Simulation summary

According to RPA@r²SCAN, B6 P5 Sb1 [P31m, no. 157] has an energy relative to the composition-weighted average of BP and BSb in their P63mc forms of 50.90 meV per atom.